compound, symmetry, case, functional, result
CuAu-ordered AlGaN2, -, sheared by +3.38% between the [100] and [001] axes, optB88-vdW, computed lowest direct band-gap energy E_dir 2.638 eV
PdSr, R-3m, at the lattice parameters of SrCu, HSE06, computed energy gap 0.00 eV
RbNaH2I4, I222, -, optB88-vdW, mean atomic volume 35.1 A^3/atom
KTl2InBr4, P2/m, -, r2SCAN, mean atomic volume 36.8 A^3/atom